α-quartz germania (P3₁21, no. 152), defect pair of interstitial hydrogen and substitutional nitrogen on the oxygen site (Hᵢ–N_O), charge +1, spin 1/2, about C1 symmetry, nucleus: Ge with 3 O at 1.71 to 1.73 Å and 1 N at 1.91 Å, 1.91 Å from the atom with the most spin, mean of 2 alike by HSE06 (remark: the isotropic part lacks core polarization) -> ⁷³Ge hyperfine principal value A_1 (ordered by increasing magnitude) 12.3 MHz, germanium-73 hyperfine tensor eigenvalue with the middle absolute value 12.5 MHz, principal component of A(⁷³Ge) with the largest absolute value 14.2 MHz
a single Bi adatom on Si(111), with one Cl on each top Si atom by r2SCAN+rVV10 -> nearest-neighbour distance to Cl at the saddle point for the most facile hop 3.84 angstrom, Δz from the clean surface's topmost atom, at the saddle point of the hop with the lowest activation energy 3.32 angstrom, Bader charge at the saddle point for the most favorable hop 0.05 e, magnitude of the adatom's Hirshfeld spin moment at the transition state of the lowest-barrier hop 2.86 μB
monoclinic zirconium dioxide, defect pair of the oxygen self-interstitial and substitutional tantalum on the zirconium site (Oᵢ–Ta_Zr), charge 0, spin 1/2, about C1 symmetry, nucleus: Ta with 7 O at 1.94 to 2.31 Å, part of the defect, 3.73 Å from the atom with the most spin by PBEsol on HSE06 geometries (remark: this charge is never the stable one) -> net unpaired spin inside the atomic Voronoi polyhedron 0.000 electrons
IrAl (Pm3̄m, no. 221), sodium diffusion by exchange with a vacancy, substituting for Al, as a complex with a vacant Al site by optB86b-vdW on r2SCAN geometries (remark: not checked against measurements; an upper bound; activation energies built on it missed their lab check) -> E_m (3D) 2.28 eV, highest saddle-point energy for solute jumps, relative to the most stable solute–vacancy pair 2.28 eV
N_i near the a-Al₂O₃/a-InGa₃Zn₂O₈ interface, 0.7 Å into the amorphous InGa3Zn2O8 from interface 2, bonded to 1 In + 2 O at charge +3, bonded to 1 Ga + 1 O + 2 Zn at charge -1, Fermi level at the VBM of amorphous InGa3Zn2O8, against N2 molecules by r²SCAN (remark: one site in one model; not checked against measurements) -> ΔH_f (q = 0) 2.99 eV, ΔH_f (q = -1) 5.27 eV
dissociation of adsorbed Si₃H₈ into adsorbed SiH₃SiH₂SiH₂ and H on the Si-terminated C54-TiSi₂(111) surface precovered with 1.7 C₆H₆/nm², 1.82 nm² surface supercell by harmonic transition-state theory on RPBE//rev-vdW-DF2 (remark: an adsorbed state may be short-lived; the saddle is mainly another motion than the bond's breaking; may be too fast, as any rise to the separated fragments isn't counted) -> 300 °C reverse rate constant per site at unit coverages, log10(k/s⁻¹) 9.1
amorphous 2:1:2 indium-gallium-zinc oxide, O atom (bonded to 2 Ga and 1 Zn; 2.91 Å from the defect) at an O vacancy with one H 3.5 Å away (charge -1; as H on metal; the missing O was bonded to 1 In, 1 Ga and 1 Zn; the metals nearest to the vacant site are Zn at 1.7 Å, In at 1.9 Å, In at 2.4 Å, Zn at 3.3 Å and In at 3.4 Å) by HSE06 on r2SCAN geometries (remark: such values missed their lab check; a learned potential made the glass; it may ionize in a larger cell; metals trap two of the electrons, and in HSE06 such forms are almost never as stable as charge +1) -> ¹⁷O C_Q 4.83 MHz
ruthenium (P6_3/mmc, #194), defect pair of titanium and off-center fluorine, each replacing one ruthenium atom,, supercell with 96 lattice sites by r²SCAN (remark: not checked against measurements; may include binding to the vacancy beside F; the interaction reaches far, so further shells and periodic images may matter; only an order of magnitude, with no vibrational entropy) -> log10 of the equilibrium association constant K = [XY]/([X][Y]) in dilute solution at 100 °C (pair and free-solute concentrations per host atom) 13.6, log10 of the equilibrium association constant K = [XY]/([X][Y]) in dilute solution at 400 °C (pair and free-solute concentrations per host atom) 7.8